Computed values

[HISS + transition-state theory with a kT/h prefactor] oxygen vacancy (V_O) in the vicinity of the HfO2/GaN(0001) interface, 3.0 Å into the amorphous HfO2 from interface 1, the Ga face, (0001), of GaN against HfO2, total charge +1, reaction: H in the O vacancy → the vacancy + H on a nearby anion (remark: one path at one site in one model; the products have a lower arrangement; not checked against measurements): zero-point-corrected log10 of the reverse reaction rate in s⁻¹ at 125 °C = 8.4, zero-point-corrected log10 of the reverse reaction rate in s⁻¹ at 400 °C = 10.5
[RPBE + transition-state theory with a kT/h prefactor] a regular Si-O bond near the interface of Si4O5N2 on Si(001), 1.4 Å into the amorphous Si4O5N2 from interface 1, total charge 0, reaction: among the atoms of Si-O + H2, a step that breaks H-H and forms Si-H and O-H (remark: one path at one site in one model; a more direct path may be much lower; the products have a lower arrangement; not checked against measurements): zero-point-corrected log10 of the reverse reaction rate in s⁻¹ at 125 °C = 2.2, zero-point-corrected log10 of the reverse reaction rate in s⁻¹ at 400 °C = 6.8
[RPBE + transition-state theory with a kT/h prefactor] a Si dangling bond (backed by three Si) near the interface of HfO2 on Si(001), 0.6 Å into the Si from interface 1, the upper (001) face of Si against HfO2, total charge 0, reaction: Si• + NH3 → Si-NH2 + H (remark: one path at one site in one model; the bonds that change differ from those named; the released atom ends up bonded, not free; the products have a lower arrangement; not checked against measurements): zero-point-corrected log10 of the reverse reaction rate in s⁻¹ at 125 °C = 4.7, zero-point-corrected log10 of the reverse reaction rate in s⁻¹ at 400 °C = 8.3
[r2SCAN+rVV10 + transition-state theory with a kT/h prefactor] ordinary Al–O bond near the interface between the Al2O3 film and the As-terminated In0.5Ga0.5As(001) surface, 1.0 Å into the amorphous Al2O3 from interface 1, the upper As-terminated (001) face of In0.5Ga0.5As against Al2O3, total charge 0, reaction: Al-O + HCl → Al-Cl + H-O (remark: one path at one site in one model; the bonds that change differ from those named; an end point may not be fully relaxed; more than one step, with one saddle converged; not checked against measurements): zero-point-corrected log10 of the reverse reaction rate in s⁻¹ at 125 °C = -9.3, zero-point-corrected log10 of the reverse reaction rate in s⁻¹ at 400 °C = 0.0
[HISS + transition-state theory with a kT/h prefactor] a regular Al-O bond near the interface of Al2O3 on Si(001), 1.8 Å into the amorphous Al2O3 from interface 1, the upper (001) face of Si against Al2O3, total charge 0, reaction: Al-O + H2O → Al-OH + H-O (remark: one path at one site in one model; an end point may not be fully relaxed; more than one step, with one saddle converged; not checked against measurements): zero-point-corrected log10 of the reverse reaction rate in s⁻¹ at 125 °C = 2.5, zero-point-corrected log10 of the reverse reaction rate in s⁻¹ at 400 °C = 7.0
[r2SCAN + transition-state theory with a kT/h prefactor] a Si dangling bond (backed by one Ge, one O and one Si) near the interface of SiO2 on Si0.5Ge0.5(001) strained to Si, 0.7 Å into the Si0.5Ge0.5 from interface 2, total charge 0, reaction: Si• + H2O → Si-OH + H (remark: one path at one site in one model; the released atom ends up bonded, not free; the bonds that change differ from those named; only one step of a longer route, starting from an intermediate; not checked against measurements): zero-point-corrected log10 of the reverse reaction rate in s⁻¹ at 125 °C = 3.5, zero-point-corrected log10 of the reverse reaction rate in s⁻¹ at 400 °C = 7.5
[HISS + transition-state theory with a kT/h prefactor] Si dangling bond (three O back bonds) near the SiO2/Si(001) interface (model 3), 3.6 Å into the amorphous SiO2 from interface 2, total charge 0, reaction: Si• + H2O → Si-OH + H (remark: one path at one site in one model; the bonds that change differ from those named; the products have a lower arrangement; not checked against measurements): zero-point-corrected log10 of the reverse reaction rate in s⁻¹ at 125 °C = -0.4, zero-point-corrected log10 of the reverse reaction rate in s⁻¹ at 400 °C = 5.3
[HISS + transition-state theory with a kT/h prefactor] oxygen vacancy near the a-SiO2/β-Ga2O3(-201) interface, 1.7 Å into the β-Ga2O3 from interface 1, total charge +2, reaction: H in the O vacancy + H on a nearby anion → the vacancy + H2 (remark: one path at one site in one model; not checked against measurements): zero-point-corrected log10 of the reverse reaction rate in s⁻¹ at 125 °C = 5.8, zero-point-corrected log10 of the reverse reaction rate in s⁻¹ at 400 °C = 8.9